Computed values

| formula | system | method | remark | ΔγGB (specific resistance change from the clean GB) [fΩ m²] | specific resistance [fΩ m²] | mean electron reflectance [%] | Landauer conductance per unit area [×10¹⁵ S/m²] |
|---|---|---|---|---|---|---|---|
| magnesium-containing Σ = 13 (510)[001] symmetrical tilt boundary in body-centred cubic Mo | replacing Mo, 1.32 solute atoms per nm² | r2SCAN + Landauer transport | this method missed its lab check on pure metals' clean boundaries; may not be converged | 0.222 | 0.810 | 50.0 | 0.6172 |
| H solute at the Σ19(331)[1-10] STGB in fcc Cu | interstitial impurity, 0.9 impurity atoms per nm² | LAK + Landauer transport | the same calculation in r2SCAN missed its lab check on pure metals' clean boundaries; may not be converged | 0.017 | 0.281 | 24.5 | 0.8719 |
| F at the Σ9 (114)[1-10] symmetric tilt grain boundary in fcc Ir | substituting for Ir, 3.19 solute atoms per nm² | LAK + Landauer transport | the same calculation in r2SCAN missed its lab check on pure metals' clean boundaries; a lower structure may exist; may not be converged | 0.188 | 0.757 | 60.5 | 0.7987 |
| C at the Σ3 (110) twist grain boundary in bcc W | interstitial, 4.69 solute atoms per nm² | PBEsol + Landauer transport | the same calculation in r2SCAN missed its lab check on pure metals' clean boundaries; the functionals differ widely on the added resistance; may not be converged | -0.060 | 1.29 | 53.2 | 0.4141 |
| fcc Rh Σ3(112)[1-10] symmetric tilt GB with Mg solute | replacing Rh, 2.83 solute atoms per nm² | LAK + Landauer transport | the same calculation in r2SCAN missed its lab check on pure metals' clean boundaries; may not be converged | 0.115 | 0.463 | 51.9 | 1.122 |